Computed values

When the reaction O-H* + Hf(NMe2)4 → O-Hf(NMe2)3* + HNMe2 (Hf(NMe2)4 = tetrakis(dimethylamido)hafnium) at a full inhibitor layer of bis(dimethylamino)dimethylsilane (bound by SiMe2(NMe2)2 + H* → SiC4H12N* + C2H7N; 1.7 per nm²) on amorphous HfO2 with 6.7 OH per nm² (1.19 nm² cell, gas at 10 Pa) is calculated with transition-state theory on HSE06-D3(BJ)//r2SCAN+rVV10 (remark: not checked against measurements; from a constrained structure, not a true saddle; includes a rearrangement of the surface; one patch of a glass that a learned potential made; the top may be a constrained point on the way into the layer; with estimated vibrations), the Arrhenius activation energy for reaction from the adsorbed state (250 °C) is 1.19 eV, the log k (base 10, k in s⁻¹) for the surface reaction from the adsorbed state at 250 °C is -4.0, the log10 of the rate constant of the reverse reaction in s⁻¹ at 250 °C is 0.1 and the log10 of the reactive sticking probability at 250 °C is -14.3.
We ran transition-state theory on rev-vdW-DF2//r2SCAN+rVV10 on the reaction [C5H7O2]* + Hf(NEtMe)4 → NEtMe* + [C5H7O2]Hf(NEtMe)3 (Hf(NEtMe)4 = tetrakis(ethylmethylamido)hafnium) at a full inhibitor layer of acetylacetone (enol) (bound by Hacac + NH2* → C5H7O2* + NH3; 3.4 per nm²) on amorphous Si3N4 with 4.3 NH2 and 4.3 NH per nm² (1.16 nm² cell, gas at 10 Pa) (remark: not checked against measurements; from a constrained structure, not a true saddle; its edge-sharing tetrahedra may be unusually reactive; one patch of a glass that a learned potential made; other bonds change too; the slab has a lower form; with estimated vibrations) and found that its Arrhenius activation energy for reaction from the adsorbed state (250 °C) is 5.96 eV, its log k (base 10, k in s⁻¹) for the surface reaction from the adsorbed state at 250 °C is -44.4 and its log10 of the reactive sticking probability at 250 °C is -59.7.
When the reaction MoO2Cl2 → MoO2Cl2* (between the inhibitors) at a full inhibitor layer of bis(dimethylamino)dimethylsilane (bound by SiMe2(NMe2)2 → SiC6H17N2* + ½ H2; 1.9 per nm²) on bare Ru(0001) (1.57 nm² cell, gas at 10 Pa) is calculated with transition-state theory on optB88-vdW//r2SCAN+rVV10 (remark: not checked against measurements; from a constrained structure, not a true saddle; the adsorbed precursor is ionized, so this holds only at about one per cell; the inhibitors move aside, over an unknown barrier; the top may be a constrained point on the way into the layer; with estimated vibrations), the Arrhenius activation energy for reaction from the adsorbed state (400 °C) is 0.27 eV and the log k (base 10, k in s⁻¹) for the surface reaction from the adsorbed state at 400 °C is 10.1.
We ran transition-state theory on HSE06-D3(BJ)//r2SCAN+rVV10 on the reaction OH* + nPrCOOH → C4H7O2* + H2O (nPrCOOH = butanoic acid) on amorphous Al2O3 with 7.2 OH per nm² (1.11 nm² cell, gas at 10 Pa) (remark: r2SCAN+rVV10 missed its lab check on sticking probabilities; one patch of a glass that a learned potential made; the slab has a lower form; with estimated vibrations) and found that its Arrhenius activation energy for reaction from the adsorbed state (250 °C) is 0.52 eV, its log k (base 10, k in s⁻¹) for the surface reaction from the adsorbed state at 250 °C is 7.8, its log10 of the rate constant of the reverse reaction in s⁻¹ at 250 °C is 11.8 and its log10 of the reactive sticking probability at 250 °C is 0.0.
We ran transition-state theory on r2SCAN+rVV10 on the reaction HfCl4 → HfCl3* + Cl* at a full inhibitor layer of ethanol (bound by EtOH → C2H5O* + ½ H2; 6.7 per nm²) on clean (100)-oriented TiN surface (A = 1.78 nm², P = 10 Pa) (remark: not checked against measurements; from a constrained structure, not a true saddle; the top may be a constrained point on the way into the layer; with estimated vibrations) and found that its Arrhenius activation energy for reaction from the adsorbed state (250 °C) is 0.97 eV, its log10 A (s⁻¹), reaction from the adsorbed state, 250 °C is 12.7, its log k (base 10, k in s⁻¹) for the surface reaction from the adsorbed state at 250 °C is 3.3, its log10 of the rate constant of the reverse reaction in s⁻¹ at 250 °C is -2.7 and its log10 of the reactive sticking probability at 250 °C is -10.6.
We ran transition-state theory on optB88-vdW//r2SCAN+rVV10 on the reaction Hf(NMe2)4 → C8H23HfN4* + H* (by C-H scission; Hf(NMe2)4 = tetrakis(dimethylamido)hafnium) at a full inhibitor layer of aniline (bound by aniline → C6H6N* + ½ H2; 2.0 per nm²) on bare W(110) slab (A = 1.48 nm², P = 10 Pa) (remark: not checked against measurements; its electronic state is in doubt; with estimated vibrations) and found that its Arrhenius activation energy for reaction from the adsorbed state (250 °C) is 0.47 eV and its log k (base 10, k in s⁻¹) for the surface reaction from the adsorbed state at 250 °C is 4.0.
We ran transition-state theory on optB88-vdW//r2SCAN+rVV10 on the reaction Ru(tmm)(CO)3 → Ru(tmm)(CO)2* + CO (Ru(tmm)(CO)3 = tricarbonyl(trimethylenemethane)ruthenium) at a full inhibitor layer of butylphosphonic acid (bound by BuPO3H2 + OH* → PC4H10O3* + H2O; 0.7 per nm²) on SiOCH, modeled as methylated amorphous SiO₂ with 2.8 Si-CH₃ and 1.4 OH per nm² (A = 1.45 nm², P = 10 Pa) (remark: not checked against measurements; one patch of a glass that a learned potential made; the slab may have a lower form; with estimated vibrations) and found that its Arrhenius activation energy for reaction from the adsorbed state (250 °C) is 1.76 eV, its log k (base 10, k in s⁻¹) for the surface reaction from the adsorbed state at 250 °C is -3.9, its log10 of the rate constant of the reverse reaction in s⁻¹ at 250 °C is 12.1, its k_B T² d ln k_des/dT for the gaseous product at 250 °C is 0.20 eV, its log10 of the desorption rate constant of the gaseous product in s⁻¹ at 250 °C is 12.1 and its log10 of the reactive sticking probability at 250 °C is -15.4.
We ran transition-state theory on r2SCAN+rVV10 on the reaction BuSH → SBu* + H* (by S-H scission; BuSH = butanethiol) on bare Cu(111) slab (A = 0.88 nm², P = 10 Pa) (remark: this method missed its lab check on sticking probabilities) and found that its Arrhenius activation energy for reaction from the adsorbed state (250 °C) is 0.30 eV, its log10 A (s⁻¹), reaction from the adsorbed state, 250 °C is 13.1, its log k (base 10, k in s⁻¹) for the surface reaction from the adsorbed state at 250 °C is 10.2, its log10 of the rate constant of the reverse reaction in s⁻¹ at 250 °C is 2.8 and its log10 of the reactive sticking probability at 250 °C is 0.0.
When the reaction O-H* + Hf(NMe2)4 → O-Hf(NMe2)3* + HNMe2 (Hf(NMe2)4 = tetrakis(dimethylamido)hafnium) at a full inhibitor layer of (dimethylamino)trimethylsilane (bound by SiMe3(NMe2) + H* → SiC3H9* + C2H7N; 3.9 per nm²), less one molecule per cell, on amorphous Ta₂O₅ with 4.7 OH per 100 Å² of surface (A = 1.27 nm², P = 10 Pa) is calculated with transition-state theory on r2SCAN+rVV10 (remark: not checked against measurements; an unconfirmed saddle; one patch of a glass that a learned potential made; the slab has a lower form; with estimated vibrations), the Arrhenius activation energy for reaction from the adsorbed state (250 °C) is 0.26 eV, the log10 A (s⁻¹), reaction from the adsorbed state, 250 °C is 9.7, the log k (base 10, k in s⁻¹) for the surface reaction from the adsorbed state at 250 °C is 7.2, the log10 of the rate constant of the reverse reaction in s⁻¹ at 250 °C is 10.2 and the log10 of the reactive sticking probability at 250 °C is -7.2.